Simulation summary

The point defect V_B⁰ in PbGaBO₄ in Pnma (28-atom cell, from the pure elements) was studied in r²SCAN, where its formation energy equals 10.61 eV. Co₂CuAl₂ in Fmmm was studied in PBEsol, where its density of states within about 0.4 eV of the Fermi level equals 0.743 states/eV per atom, its spin polarisation near the Fermi level equals -51.29 % and its largest spin moment on one atom equals 1.186 μB. a BaZn₃Ga(100) slab in I4mm (9.0 Å film) was studied in BEEF-vdW, where its work function equals 3.58 eV. Within HSE06, L12 trinickel aluminide (remark: doubtful) is found to have a volume of 11.1 Å³ per atom. The point defect Ta_Nb (site 2 of 2) in Nb₂MoSe₄Te₂ in P3m1 (12.5% Ta) was studied in PBEsol+DMFT, where its largest lasting moment of a d shell in the paramagnet equals 0.313 μB and its largest instantaneous moment of a d shell equals 1.800 μB. The point defect Zn_In (site 1 of 3) in In₃Ga₃B₂As₈ in Pm (1 in 6) was studied in LDA (remark: doubtful: it includes the strain energy of another functional's geometry), where its substitution energy equals -0.04 eV. Within PBEsol, a slab cut parallel to the (010) plane of YPd₆Zn₅ (about 12 Å thick ({110} on the underlying tetragonal axes), with Li for the outermost Pd) is found to have a mean distance to the nearest neighbour of 2.646 Å, a height between the outermost atoms of 11.35 Å and a distance from a replaced site to the nearest atom of the rest of the film of 2.745 Å. Ba₃CaMg₄Bi₈ in I4mm was studied in r²SCAN, where its volume equals 33.6 Å³ per atom. The point defect V_Co⁰ in CdCoC₂O₆ in R3̄ (40-atom cell) was studied in HSE06 (remark: doubtful), where its computed widest gap near the Fermi level equals 1.700 eV. NaCl-type cadmium selenide was studied in TM (remark: doubtful: the average over energy may be far from the value at the Fermi level itself, and can even change the other way), where its density of states within about 0.4 eV of the Fermi level equals 0.297 states/eV per atom. Within r²SCAN, a Sc₄Zr(110) slab in I4/m (5.1 Å film) is found to have a computed band gap of 0.00 eV. Within r²SCAN, a Cd₆SSe₅(010) slab in Cmmm (16.8 Å film) is found to have a surface energy of 0.30 J/m². Within HSE06, Sc₂Zn₂O₅ in P3̄m1 is found to have a computed widest gap near the Fermi level of 4.307 eV and a computed gap between filled and empty levels of 4.307 eV. Within HSE06, the (11-20) surface of La6RhCo2 in P-31m (13.9 Å film) (remark: doubtful: it includes the strain energy of another functional's geometry) is found to have a surface energy of 0.85 J/m². Within PET-OMat-S (machine-learned potential), a Pt₆Ni₂Al(001) slab in C2/m (7.7 Å film) is found to have a surface energy of 2.47 J/m². a Cd₃ZnS₂Te₂(112̄0) slab in P3m1 (4.3 Å film) was studied in r²SCAN, where its ionization potential equals 6.08 eV. Ta₄Mo₃ in R3̄m was studied in SevenNet-l3i5 (machine-learned potential) (remark: without LO-TO splitting), where its highest zone-center phonon frequency equals 198 cm⁻¹. Within r2SCAN+SOC, a ScAuCuGa(110) slab in F4̄3m (6.7 Å film) is found to have a density of states within about 0.2 eV of the Fermi level of 0.447 states/eV per atom. Hf substituting for Y in YRh2PtB in P2/m (1 in 6) was studied in LDA, where its density of states within about 0.4 eV of the Fermi level equals 0.330 states/eV per atom. Within BEEF-vdW, the point defect V_Nb⁰ (site 1 of 2) in HfTa₃Nb₂N₆ in P3m1 (48-atom cell) is found to have a density of states within about 0.4 eV of the Fermi level of 0.280 states/eV per atom. Sc₄As₂PS in Imma was studied in PET-OMAD-S (machine-learned potential), where its shear modulus (Hill average) equals 57.93 GPa, its Young's modulus (Hill average) equals 142.9 GPa, its highest zone-centre vibration of the computed cell equals 304.6 cm⁻¹, its energy of mixing from Sc4As3S and Sc4P3S in the Cmmm structure equals 5.436 meV/atom, its Poisson's ratio (Hill average) equals 0.234 and its longitudinal speed of sound in a polycrystal equals 6.189 km/s. Within PBEsol, the point defect W_Mo (next to 2 Mo and 6 Ta) in Ta₅Mo₃ in Pmm2 (1 in 12) is found to have a density of states within about 0.4 eV of the Fermi level of 0.870 states/eV per atom. Within PBEsol, FePt₄ in R3̄m is found to have a density of states within about 0.2 eV of the Fermi level of 1.110 states/eV per atom, a spin polarisation near the Fermi level of 0.17 % and a largest spin moment on one atom of 2.944 μB. Within LDA, the point defect Cᵢ⁰ in Mn₂Fe₃Ga₃ in Pmmm (32-atom cell, from the pure elements) (remark: doubtful: it includes the strain energy of another functional's geometry) is found to have a formation energy of -1.10 eV.